crystal  symmetry  functional  formation energy per atom [eV per atom]  experiment
α-BaZn2As2  -  r2SCAN  -0.84  -
ScGaTe3  P6_3/mcm, No. 193  r2SCAN  -0.80  -
wolframite InTaO4  P2/c  r2SCAN  -2.63  -
Ba3PtO  P3m1, No. 156  r2SCAN+rVV10  -1.41  -
ScCoNi  R3m, No. 160  r2SCAN  -0.37  -
Cs2ThCl6  Fm-3m, No. 225  r2SCAN+rVV10  -2.54  Cs2ThCl6 (P-3m1): formation enthalpy -508.7 kcal/mol (298 K, solution calorimetry)
niccolite (nickel arsenide)  -  r2SCAN  -0.29  formation enthalpy -73.3 kJ/mol (298.15 K)
NdRh2In7  P4/mmm, No. 123  r2SCAN  -0.54  -
YNi3Ru3P4  P-6m2  r2SCAN  -0.71  -
CdSb2O4  P2/m  r2SCAN+D4  -1.41  -
Tb2ThAl6  I41/amd  r2SCAN  -0.55  -
BaPd2Ga2  P4/nmm  r2SCAN  -0.70  -
RhGeAs  Pmn2_1, No. 31  r2SCAN  -0.43  -
TiSnO3  R3m, No. 160  r2SCAN  -2.44  -
rutile titanium dioxide  -  r2SCAN  -3.33  formation enthalpy -945 kJ/mol (rutile, 298.15 K)
LuAgTe2  P2/m, No. 10  r2SCAN+rVV10  -0.97  -
SrBe3O4  P-62c, No. 190  r2SCAN+rVV10  -3.03  -
BaY2Te4  Pnma, No. 62  r2SCAN+rVV10  -1.85  -
Nb4AlSn2Si  I4/mcm, No. 140  r2SCAN  -0.27  -
WMoC2  Imm2, No. 44  r2SCAN  -0.17  -
BN (boron nitride)  Fmm2, No. 42  r2SCAN+rVV10  -1.41  BN (phase not stated): formation enthalpy -60.1 kcal/mol (298 K, mean of calorimetric and equilibrium measurements)
YAgTe2  P3m1  r2SCAN+rVV10  -1.05  -
AcGaGe  P3m1, No. 156  r2SCAN  -0.79  -
LiMgHf2Si2  P-4m2, No. 115  PBE  -0.47  -
calcite-type AlBO3  R-3c  r2SCAN  -2.96  -
SrInIO6  P312  HSE06+D3  -1.46  -
Sm5Pd2Sb  I4/mcm, No. 140  r2SCAN  -0.81  -
WAs2  C2/m  r2SCAN  -0.07  -
PdCuZn2  P4/mmm, No. 123  r2SCAN  -0.34  -
cubic tin tungstate  -  PBE0  -1.85  SnWO4 (phase not stated): formation enthalpy -1163 kJ/mol (298 K)
AlB2-type zirconium diboride  -  r2SCAN+rVV10  -1.08  formation enthalpy -78 kcal/mol (hexagonal)
CaSO4  I-42m  r2SCAN  -2.37  CaSO4 (orthorhombic, Cmcm): formation enthalpy -1434.1 kJ/mol (298 K)